DFT results

Al2CoLaMg (P4/mmm, No. 123) | DFT (PBEsol) | bulk modulus B: 79 GPa
In4NP2Sb (P3m1, No. 156) | DFT-LDA | ΔE_f: 0.02 eV atom⁻¹